Q: What does PBEsol give for the S_N defect in Zr5Al3N (space group P63/mcm, hexagonal) (1/4 substitution)?
A: The ΔE_sub is 0.5 eV.

Task: estimate the HSE06 result for a neutral O interstitial in ZrPd12Bi3 (space group P4/mmm) (32-atom cell, from the pure elements) (remark: doubtful: it includes the strain energy of another functional's geometry).
Answer: defect formation energy -0.8 eV